Simulation summary

monoclinic TlFe(PO4)2 in C2/m, #12 by r²SCAN+U shifted to the HSE06 gap => n (E ∥ b, λ = 589 nm) 1.86, refractive index at 589 nm nearly normal to the ab plane 1.93, index of refraction at 589 nm along a principal axis tilted 8° from a 2.02
RbKTcCl6 in P-31c by r²SCAN+rVV10 shifted to the HSE06 gap => n⊥c (λ = 589 nm) 1.81, refractive index nc at 589 nm 1.82
monoclinic BiMnF5 in C2/c, #15 by r²SCAN+U shifted to the HSE06 gap => real part of the refractive index for E ∥ a at 589 nm 1.72, n (E ∥ b, λ = 589 nm) 1.75, refractive index n for 589 nm light polarised normal to (001) 1.77
monoclinic CuTcF7 in C2/c, #15 by r²SCAN shifted to the HSE06 gap => index of refraction at 589 nm along a principal axis tilted 19° from a 1.69, n (E ∥ b, λ = 589 nm) 1.75, RI at 589 nm (49° from the c axis) 1.83
rhombohedral Tm(HCO2)3 in R3m, #160 by r²SCAN shifted to the HSE06 gap => n⊥c (λ = 589 nm) 1.74, refractive index nc at 589 nm 1.71
orthorhombic BaCu2(PO4)2·H2O in P212121, #19 by r²SCAN shifted to the HSE06 gap => real part of the refractive index for E ∥ a at 589 nm 1.75, n (E ∥ b, λ = 589 nm) 1.76, refractive index nc at 589 nm 1.75
tetragonal CeNI in P4/nmm, #129 by r²SCAN shifted to the HSE06 gap+SOC => n⊥c (λ = 589 nm) 3.56, refractive index nc at 589 nm 3.11
tetragonal Ba2CeMoO6 in I4/m, #87 by r²SCAN+U shifted to the HSE06 gap => n⊥c (λ = 589 nm) 2.04, refractive index nc at 589 nm 1.28
trigonal AcZnGeH in P3m1, #156 by r²SCAN shifted to the HSE06 gap => n⊥c (λ = 589 nm) 6.57, refractive index nc at 589 nm 6.91
orthorhombic Ac2MnFeO6 in Cmmm, #65 by r²SCAN+U shifted to the HSE06 gap => real part of the refractive index for E ∥ a at 589 nm 2.42, n (E ∥ b, λ = 589 nm) 2.37, refractive index nc at 589 nm 2.36
CoTi(SO4)3 in Cc by r²SCAN+U shifted to the HSE06 gap => real part of the refractive index for E ∥ a at 589 nm 1.82, n (E ∥ b, λ = 589 nm) 1.83, refractive index n for 589 nm light polarised normal to (001) 1.84
monoclinic Mg2Sn2AsP3 in C2, #5 by r²SCAN+rVV10 shifted to the HSE06 gap => RI at 589 nm (5° from the c axis) 3.40, n (E ∥ b, λ = 589 nm) 3.41, refractive index n for 589 nm light polarised nearly normal to the b–c plane 3.46